At the r2SCAN level, the metal atom (of those within 4 Å) whose 1s level changes most at interstitial H (charge +1) in a-GaZnO (Ga:Zn = 5:1) (remark: such values missed their lab check; a learned potential made the glass; some sites include a lasting rearrangement of the glass) shows a mean absolute ⁶⁷Zn quadrupolar coupling constant C_Q over 11 sites where that atom is Zn of 26.6 MHz, a min abs(C_Q) of ⁶⁷Zn over 11 sites where the atom is Zn of 12.0 MHz, a max abs(C_Q) of ⁶⁷Zn over 11 sites where the atom is Zn of 45.7 MHz, a ⁶⁷Zn C_Q magnitude std. dev. (1σ, 11 Zn sites) of 12.5 MHz, a size of the quadrupole coupling C_Q of ⁶⁷Zn, mean over the 3 sites where it's bonded to 3 O of 42.2 MHz and a size of the quadrupole coupling C_Q of ⁶⁷Zn, mean over the 5 sites where it's bonded to 4 O of 25.2 MHz.
According to HSE06 on r²SCAN geometries, a metal with a share of the trapped electrons at interstitial H (charge -1; with two electrons trapped on metals) in amorphous InGaZnO₄ quenched at 3 K/ps (remark: such values missed their lab check; a learned potential made the glass; some sites may ionize in a larger cell; most sites include a lasting rearrangement of the glass; most sites are probably less stable than at charge +1) has a mean absolute ⁶⁷Zn quadrupolar coupling constant C_Q over 6 sites where that atom is Zn of 24.6 MHz, a min abs(C_Q) of ⁶⁷Zn over 6 sites where the atom is Zn of 8.5 MHz, a max abs(C_Q) of ⁶⁷Zn over 6 sites where the atom is Zn of 48.2 MHz, a ⁶⁷Zn C_Q magnitude std. dev. (1σ, 6 Zn sites) of 13.1 MHz, an arithmetic mean of the unsigned ⁷¹Ga quadrupole couplings C_Q (eQV_zz/h) at 11 such gallium sites of 21.2 MHz and a lower end of the range of unsigned ⁷¹Ga quadrupole couplings C_Q at 11 such gallium sites of 7.9 MHz.
At the LAK on r²SCAN geometries level, a metal with a share of the trapped electrons at an O vacancy (charge 0) in amorphous In-Ga-Zn oxide (In:Ga:Zn = 2:1:2) (remark: such values missed their lab check; a learned potential made the glass; some sites may ionize in a larger cell; some sites include a lasting rearrangement of the glass) shows a mean absolute ⁶⁷Zn quadrupolar coupling constant C_Q over 12 sites where that atom is Zn of 26.5 MHz, a min abs(C_Q) of ⁶⁷Zn over 12 sites where the atom is Zn of 11.8 MHz, a max abs(C_Q) of ⁶⁷Zn over 12 sites where the atom is Zn of 49.5 MHz, a ⁶⁷Zn C_Q magnitude std. dev. (1σ, 12 Zn sites) of 12.0 MHz, an arithmetic mean of the unsigned ⁷¹Ga quadrupole couplings C_Q (eQV_zz/h) at 16 such gallium sites of 19.7 MHz and a lower end of the range of unsigned ⁷¹Ga quadrupole couplings C_Q at 16 such gallium sites of 11.0 MHz.
At the r2SCAN level, the metal atom (of those within 4 Å) whose 1s level changes most at interstitial H (charge +1) in amorphous oxide with a metal composition of In:Ga:Zn = 3:1:1 (remark: such values missed their lab check; a learned potential made the glass; some sites include a lasting rearrangement of the glass) shows a mean absolute ⁶⁷Zn quadrupolar coupling constant C_Q over 6 sites where that atom is Zn of 33.9 MHz, a min abs(C_Q) of ⁶⁷Zn over 6 sites where the atom is Zn of 16.4 MHz, a max abs(C_Q) of ⁶⁷Zn over 6 sites where the atom is Zn of 48.1 MHz and a ⁶⁷Zn C_Q magnitude std. dev. (1σ, 6 Zn sites) of 10.8 MHz.